Crystal; Symmetry; Theory; Result
CsRbAgSb; Ama2; r2SCAN+rVV10; "electron DOS effective mass 0.64 m_0; conduction-band effective DOS at 300 K 1.3e+19 cm^-3; splitting between the lowest and second-lowest conduction bands 0.13 eV; hole eff. mass 3.6 m_0; m_dh* 6.1 m_0; N_V (300 K) 3.8e+20 cm^-3"
ScZr3Nb; P-1, no. 2; r²SCAN; "main component V_zz of the EFG tensor at Sc -1.07 ×10²¹ V/m²; EFG asymmetry parameter η at the Sc site 0.77; Sc quadrupolar coupling magnitude 5.68 MHz; highest NQR transition frequency for Sc 1.14 MHz; main component V_zz of the EFG tensor at Nb -5.37 ×10²¹ V/m²; EFG asymmetry parameter η at the Nb site 0.04"